## gas-phase reaction Al(CH3CH(CH3)O)(C2H5)2 → Al(C2H5)2 + CH3CH(CH3)O
RPBE//PBE0-D3(BJ) results
remark: not checked against measurements
Δ_rH(298 K): 421.0 kJ/mol

## (0001) face of beta-Si3N4 carrying 6.0 NH2 and 6.0 NH groups per square nanometer, etch step (*N)2(*NH)SiF + H2O(g) → (*N)2SiF(OH)···*NH2 (H2O adding across the Si-N back bond (to *NH); biaxially strained by +2%), in-plane cell area of 1.56 nm²
RPBE//r2SCAN+rVV10 results
remark: r2SCAN+rVV10 missed its lab check on barriers
forward barrier from the adsorbed state: 2.00 eV
relative TS energy (separated reactants = 0): 1.85 eV
activation energy of the reverse reaction: 0.68 eV

## isolated HfO2(111) slab of 4 cation planes built from the cubic P-43m phase, pristine surface, fixed symmetry
one-shot HSE06 on r2SCAN+rVV10 orbitals and geometries results
remark: not checked against measurements; keeps its phase only while its symmetry is held; the k-mesh can miss a band edge
electron affinity (EA) from the bulk conduction band minimum, higher-vacuum-level face: 2.33 eV
electron affinity E_vac − E_C (bulk E_C, lower of the two faces' vacuum levels): 2.29 eV

## wurtzite Al0.67Sc0.33N with 16.7% Ga on the cation sublattice, Al24Sc16Ga8N48 SQS (one configuration), (0001) film strained biaxially by 0%, homogeneous +P to -P or reverse switching through the layered hexagonal structure
r2SCAN results
spontaneous polarisation along c, taken as half the switched charge: 113.3 μC cm⁻²

## NiAl (Pm-3m), Cl on Al's site
LAK + defect scattering theory results
remark: not checked against measurements
dρ_0/dc (c → 0): 12.2 μΩ cm per at.%

## RuAl (Pm-3m), free-standing 1.04 nm thick (100) film, 7 atomic layers, both faces Al-terminated, with 5.6 H atoms/nm² adsorbed in an ordered layer on the top face, 300 K, current along [010]
PBEsol on rescaled r2SCAN geometries results
remark: not checked against measurements
ballistic conductance per unit width at E − E_F = -0.2 eV: 12.0 G₀/nm
ballistic conductance per unit width at E − E_F = -0.1 eV: 11.7 G₀/nm
ballistic conductance per unit width at E − E_F = +0.1 eV: 8.98 G₀/nm
ballistic conductance per unit width at E − E_F = +0.2 eV: 7.84 G₀/nm

## low-density a-InGaZnO4 (ρ = 4.75 g/cm³), O atom (neighbours Ga at 1.85 Å (which has 4 O), Ga at 1.86 Å (4 O), Zn at 1.90 Å (3 O); 2.54 Å from the defect) at interstitial H (charge 0; as H on metal; nearest metals Zn at 1.7 Å, In at 2.6 Å, In at 2.8 Å, In at 3.0 Å and Ga at 3.2 Å)
r2SCAN results
remark: a learned potential made the glass; the structure isn't a minimum in HSE06; this form is never the stable one in HSE06
s-orbital spin population in the atom's PAW sphere: 0.003 electrons
p spin population ρ_p inside the atom's PAW sphere: 0.087 electrons

## reaction Al(acac)(CH3)2* → Al(acac)(CH3)* + CH3* on Al/Ir-terminated IrAl(110), acac: acetylacetonate
RPBE//rev-vdW-DF2 results
E_TS − E(gas-phase reactant): 0.77 eV

## reactant adduct in the vapor-phase protolysis step HfCl4 + HCOOH → Hf(HCOO)Cl3 + HCl, in the singlet electronic state
ωB97M-V//ωB97X-D3(BJ) results
remark: not checked against measurements
ΔH(298 K) relative to separated reactants: -77.6 kJ/mol

## cubic diamond (carbon), interstitial K diffusion, path: the lowest for long-range travel, charge +1
r2SCAN results
remark: this method missed its lab check
lowest principal value of the migration dipole tensor, P_saddle − ⟨P_ground⟩ with the ground state averaged over its orientations (positive when it dilates the lattice): -31.0 eV
ΔP_2 (ΔP_1 ≤ ΔP_2 ≤ ΔP_3), principal values of the saddle-point elastic dipole minus the orientation-averaged ground-state dipole, positive = expansive: -26.6 eV
highest principal value of the activation elastic dipole tensor (saddle point minus orientation-averaged ground state, positive for expansion): 73.4 eV

## otherwise H-covered Si(001)-2×1, reaction NH3(g) → NH2* + H* (dissociative adsorption) at the two atoms of one dimer (bare Si and bare Si), 2.36 nm² cell
transition-state theory on r2SCAN+rVV10 results
remark: this method missed its lab check on barriers
log₁₀ of the first-order rate constant for reaction from the adsorbed state, in s⁻¹, at 400 °C: 8.1
log₁₀ of the first-order rate constant for reaction from the adsorbed state, in s⁻¹, at 600 °C: 9.2
log₁₀ of the first-order rate constant for reaction from the adsorbed state, in s⁻¹, at 800 °C: 9.9
log₁₀ of the first-order rate constant for reaction from the adsorbed state, in s⁻¹, at 1000 °C: 10.4

## gas-phase reaction CuF2 → CuF + F
a collision-limit estimate on PBE0-D3(BJ) results
remark: not checked against measurements
upper limit of log10 k∞ (k∞ in s⁻¹) at 200 °C: -23.7
upper limit of log10 k∞ (k∞ in s⁻¹) at 300 °C: -16.7
upper limit of log10 k∞ (k∞ in s⁻¹) at 400 °C: -11.7